Cd substituting for In (site 1 of 2) in CaIn6Sn (P4/mmm) (1 in 24) was studied in r²SCAN+D3(BJ), where its substitution energy equals 0.17 eV. Within hybrid DFT (HSE06), titanium substituting for tantalum in hafnium tantalum niobium nitride HfTa₂Nb₃N₆ (P6̄m2) (1 out of 8) is found to have a substitution energy of -1.07 eV. Antimony substituting for tantalum in tantalum niobium molybdenum sulfide TaNb₂MoS₈ (P6̄m2) (1 out of 4) was studied in MS-PBEl (remark: doubtful: it includes the strain energy of another functional's geometry), where its substitution energy equals 4.59 eV. Mercury substituting for zinc in intermetallic MgTiZn₂ (P4/mmm) (1 out of 16) was studied in GAM (remark: doubtful: it includes the strain energy of another functional's geometry), where its substitution energy equals 0.81 eV. Within DFT (r2SCAN), nitrogen substituting for silicon in barium silicide BaSi₂ (P4₃32) (1 out of 32) is found to have a substitution energy of 1.83 eV. Ta substituting for Y (site 1 of 3) in Y5Ag (P4/mmm) (1 in 20) was studied in DFT (PBEsol) (remark: doubtful), where its substitution energy equals 1.36 eV. Cadmium substituting for gallium (site 2 of 2) in ordered In₀.₅Ga₀.₅Se (Pmm2) (1 out of 8) was studied in r²SCAN+D3(BJ), where its substitution energy equals 0.95 eV. Platinum substituting for copper in niobium copper silicide Nb₄CuSi (P4/mcc) (1 out of 4) was studied in DFT (PBEsol), where its substitution energy equals -1.37 eV. Silver substituting for molybdenum in molybdenum selenide Mo₃Se₄ (R3̄) (1 out of 12) was studied in DFT (r2SCAN), where its substitution energy equals 1.97 eV. W substituting for In in β-InSe (P63/mmc) (1 in 16) was studied in r²SCAN+D3(BJ), where its substitution energy equals 3.99 eV. Within optPBE-vdW, zirconium substituting for strontium (site 1 of 2) in intermetallic Sr₂CuGa (R3m) (1 out of 14) (remark: doubtful: it includes the strain energy of another functional's geometry) is found to have a substitution energy of 1.30 eV. Sodium substituting for tin in zeta′-Au₅Sn (1 out of 4) was studied in r²SCAN+SOC (remark: doubtful), where its substitution energy equals -0.63 eV. Within DFT (r2SCAN), Mn substituting for Ag in Na2AgSbCl6 (R3) (1 in 4) is found to have a substitution energy of -0.35 eV. Within DFT (PBEsol), nickel substituting for palladium (site 1 of 4) in intermetallic PtPd₉Zn₂ (P4/mmm) (1 out of 36) is found to have a substitution energy of 0.23 eV. Nitrogen substituting for oxygen (site 4 of 5) in H₄Na₂NiO₁₀Se₂ (P1̄) (1 out of 20) was studied in DFT (PBEsol), where its substitution energy equals 4.68 eV. Within hybrid DFT (HSE06), lithium substituting for aluminum in orthorhombic perovskite AlO₃Sc (1 out of 8) (remark: doubtful: the cell isn't fully relaxed) is found to have a substitution energy of 8.36 eV. Within MACE-MPA-0 (machine-learned potential), ruthenium substituting for cobalt in intermetallic CoAg (R3̄m) (1 out of 16) is found to have a substitution energy of 0.26 eV. Phosphorus substituting for sulfur in cesium lithium iron sulfide CsLiFeS₂ (Cmme) (1 out of 12) was studied in DFT (PBEsol) (remark: doubtful: the cells may be in different spin or electronic states, so their differences needn't come from the stated change), where its substitution energy equals 1.63 eV. W substituting for Cu in 3R beta-CuCNS (R3m) (1 in 8) was studied in hybrid DFT (HSE06) (remark: doubtful: it includes the strain energy of another functional's geometry), where its substitution energy equals 4.89 eV. Bromine substituting for selenium in a sheet of ordered PdTeSe₀.₅S₀.₅ (1 out of 4) was studied in PET-MAD-S 1.6 (machine-learned potential) (remark: doubtful: it includes the strain energy of another functional's geometry), where its substitution energy equals -0.14 eV. Rubidium substituting for potassium in FKO₆Te₃ (R3̄) (1 out of 4) was studied in DFT (PBEsol), where its substitution energy equals 0.04 eV. Germanium substituting for tin (site 1 of 3) in intermetallic La₂Pd₃ZnSn₄ (C222) (1 out of 12) was studied in hybrid DFT (HSE06), where its substitution energy equals 0.19 eV. Cd substituting for Sc in MgScNiCu (F-43m) (1 in 8) was studied in r²SCAN+rVV10, where its substitution energy equals 1.11 eV. Within r²SCAN+rVV10, Bi substituting for V (9-fold site) in SrV3O7 (Pmmn) (1 in 12) (remark: doubtful: the cell's symmetry or starting geometry may have kept it from a lower structure) is found to have a substitution energy of 5.11 eV. Cu substituting for Al (site 2 of 2) in Al4Zr2C5 (C2/m) (1 in 12) was studied in hybrid DFT (HSE06), where its substitution energy equals 3.71 eV. Within r²SCAN+SOC, La substituting for Ba in BaZn2 (Imma) (1 in 8) (remark: doubtful: it includes the strain energy of another functional's geometry) is found to have a substitution energy of -0.38 eV. Scandium substituting for niobium (site 3 of 3) in intermetallic Nb₇Au (P4/mmm) (1 out of 28) was studied in SOGGA, where its substitution energy equals 0.11 eV. Within r²SCAN+SOC, Pb substituting for Al in LaAg3Al2 (P6/mmm) (1 in 12) (remark: doubtful: it includes the strain energy of another functional's geometry) is found to have a substitution energy of 0.91 eV. Within DFT (PBEsol), gallium substituting for cadmium in CdPb₃S₂Te₂ (Pm) (1 out of 4) is found to have a substitution energy of 0.49 eV. Niobium substituting for hafnium (next to 6 Te) in Hf₂SeTe₅Zr (P3m1) (1 out of 8) was studied in SOGGA (remark: doubtful: it includes the strain energy of another functional's geometry), where its substitution energy equals 1.18 eV. Within DFT (PBEsol), Cu substituting for Ni in Co2NiB (C2) (1 in 8) is found to have a substitution energy of 0.55 eV. Within DFT-LDA, phosphorus substituting for antimony (site 4 of 4) in ordered In₀.₇₅Al₀.₂₅Sb (R3m) (1 out of 16) (remark: doubtful: it includes the strain energy of another functional's geometry) is found to have a substitution energy of -0.03 eV.